γ-Li3AsO4 in Pnma, +0.75% biaxial strain parallel to (001) | SevenNet-0+D3(BJ) (machine-learned potential) | mean atomic volume: 10.9 Å^3/atom